{"compound": "isolated Ta⁰–Os⁰ atom pair", "system": "lowest electronic state found, relative to the separate atoms", "method": "scalar-relativistic Hartree-Fock", "remark": "not checked against measurements; lacks spin-orbit coupling, which matters here", "interaction energy (1.1 Å apart) [eV]": 163.6, "interaction energy (1.2 Å apart) [eV]": 98.53, "interaction energy (1.3 Å apart) [eV]": 59.09, "interaction energy (1.4 Å apart) [eV]": 35.10, "interaction energy (1.5 Å apart) [eV]": 20.51, "interaction energy (1.6 Å apart) [eV]": 11.86}
{"compound": "oxidation of the Si–Ge bond in the SiGe cluster model Si(GeH3)(OH)2-GeH3 by Cl2 in aqueous solution", "system": "3 further explicit waters, etchant at 1 mol/L, one-step oxidation", "method": "ωB97M-V/C-PCM//B3LYP-D4", "remark": "this method missed its lab check; ωB97M-V's barriers for Ge and SiGe are far above those from measured etch rates", "Gibbs energy barrier at 25 °C (largest rise from the reactants or any minimum reached first) [kJ/mol]": 85.6, "log10 of the Eyring rate per bond in s⁻¹ (25 °C, 1 mol/L of etchant)": -2.2}
{"compound": "CH3CH2CH3/NiAl(110) with mixed Al/Ni termination", "method": "optB88-vdW//rev-vdW-DF2", "remark": "the same calculation in rev-vdW-DF2 missed its lab check on binding energies", "harmonic free energy of adsorption at 10 Pa (200 °C) [eV]": 0.71, "harmonic free energy of adsorption at 10 Pa (300 °C) [eV]": 0.92, "harmonic free energy of adsorption at 10 Pa (400 °C) [eV]": 1.13}
{"compound": "2H-aluminum nitride", "system": "silver in an interstitial position", "method": "DD-RSH-CAM", "remark": "a lower state may be missing; less sure for a partly filled d or f shell; a charge may not be stable; this method missed its lab check", "transition level above valence band (+3/+2) [eV]": 0.23, "transition level below conduction band (+3/+2) [eV]": 6.17, "transition level above valence band (+1/0) [eV]": 5.63, "transition level below conduction band (+1/0) [eV]": 0.76, "transition level above valence band (0/-1) [eV]": 5.67, "transition level below conduction band (0/-1) [eV]": 0.72}